Compound, Symmetry, Case, Theory, Surface energy [J/m²]
SnO2, Fd-3m, "(001) surface, 4.5 Å film", PET-OMAD-S (machine-learned potential), 0.91
orthorhombic RbIO₃, Pmn2₁, "(100) face, 12.6 Å thick film", PBEsol, 0.23